With HSE, we obtain for Ta2AgNaN4 (I-4) a computed energy gap of 2.45 eV. With optB86b-vdW, we obtain for ordered CuTa1.5Nb0.5Sb3 (Fmm2) a computed energy gap of 0.00 eV. Calculations on PtCoNi6 (P-6m2) with WC yield a computed energy gap of 0.00 eV. With r²SCAN, we obtain for Sr2GeAsSb (P-1) a computed energy gap of 0.00 eV.